Calculated properties

1. aqueous reaction SiF3(Si(SiH3)3) + H2O2 → SiF3(OSi(SiH3)3) + H2O, 1 M undissociated species in pure water, implicit solvent only: LC-ωPBE-D3(BJ)/SMD//B3LYP-D4 (remark: checked against only a few measurements) G(products) − G(reactants) at 25 °C -487.5 kJ/mol
2. the aqueous reaction HF + SiH(SiH3)3 → SiF(SiH3)3 + H2, undissociated molecules at 1 mol/L in pure water, no explicit solvent: ωB97M-V/C-PCM//B3LYP-D4 (remark: checked against only a few measurements) G(products) − G(reactants) at 25 °C -70.2 kJ/mol
3. aqueous process that converts NH3 + Al(OH)2(OAl(OH)2(H2O))(H2O) to Al(OH)2(NH2)(H2O) + Al(OH)3(H2O), 1 M undissociated species in pure water, implicit solvent only: ωB97M-V/C-PCM//B3LYP-D4 (remark: checked against only a few measurements) G(products) − G(reactants) at 25 °C 21.7 kJ/mol
4. formation of Si(CH3)3(ONH2) and Si(OH)4 from Si(CH3)3(OSi(OH)3) and NH2OH in aqueous solution, 1 M undissociated species in pure water, implicit solvent only: ωB97M-V/SMD//B3LYP-D4 (remark: checked against only a few measurements) G(products) − G(reactants) at 25 °C 15.8 kJ/mol, reaction electronic energy 22.4 kJ/mol
5. reaction of H2O with SiH(OH)(SiH3)(OSiH3) in water to give Si(OH)2(SiH3)(OSiH3) and H2, 1 M undissociated species in pure water, implicit solvent only: ωB97M-V/SMD//B3LYP-D4 (remark: checked against only a few measurements) G(products) − G(reactants) at 25 °C -92.2 kJ/mol, reaction electronic energy -78.6 kJ/mol
6. aqueous reaction H2O2 + H16O2Si10 (SMILES O[Si]1(O)[SiH]2[SiH2][SiH]3[SiH2][SiH]([SiH2]2)[SiH2][SiH]1[SiH2]3) → H2O + H16O3Si10 (SMILES O[Si]1(O)O[SiH]2[SiH2][SiH]3[SiH2][SiH]([SiH2]2)[SiH2][SiH]1[SiH2]3), 1 M undissociated species in pure water, implicit solvent only: ωB97M-V/C-PCM//B3LYP-D4 (remark: checked against only a few measurements) G(products) − G(reactants) at 25 °C -516.9 kJ/mol
7. the aqueous reaction H3PO4 + Si(OH)3(OAs(OH)2) → Si(OH)3(OP(O)(OH)2) + As(OH)3, undissociated molecules at 1 mol/L in pure water, no explicit solvent: LC-ωPBE-D3(BJ)/SMD//B3LYP-D4 (remark: checked against only a few measurements) G(products) − G(reactants) at 25 °C -1.2 kJ/mol
8. reaction of CH3C(O)OOH with SiH(OH)(SiH3)2 in water to give CH3COOH and Si(OH)2(SiH3)2, 1 M undissociated species in pure water, implicit solvent only: r2SCAN-D4/SMD//B3LYP-D4 (remark: checked against only a few measurements) G(products) − G(reactants) at 25 °C -419.8 kJ/mol